DFT results

Formula	Theory	Remark	Result
*NHNH → *NHN + *H over Mo(321)	harmonic transition-state theory on RPBE//rev-vdW-DF2	-	lg(k_fwd/s⁻¹) at 200 °C 2.6; lg(k_fwd/s⁻¹) at 300 °C 4.4; lg(k_fwd/s⁻¹) at 400 °C 5.8; log10 of the reverse rate constant in s⁻¹ at 300 °C, per site at unit coverages -0.3; log10 of the probability of reaction per surface impingement from the gas at 300 °C 0.0
*CH₃N(CH₂)CH₃ → *CH₃N(CH)CH₃ + *H over Ru(0001)	harmonic transition-state theory on rev-vdW-DF2	this method missed its lab check on barriers	lg(k_fwd/s⁻¹) at 200 °C 10.4; lg(k_fwd/s⁻¹) at 300 °C 10.9; lg(k_fwd/s⁻¹) at 400 °C 11.3; log10 of the reverse rate constant in s⁻¹ at 300 °C, per site at unit coverages 7.7
surface reaction cyclo[CCH(O)CHCHCHCH](ads) → cyclo[CCCH(O)CHCHCH](ads) + H(ads) on Rh(211)	harmonic transition-state theory on RPBE//rev-vdW-DF2	-	lg(k_fwd/s⁻¹) at 200 °C 8.6; lg(k_fwd/s⁻¹) at 300 °C 9.4; lg(k_fwd/s⁻¹) at 400 °C 10.0; log10 of the reverse rate constant in s⁻¹ at 300 °C, per site at unit coverages 6.5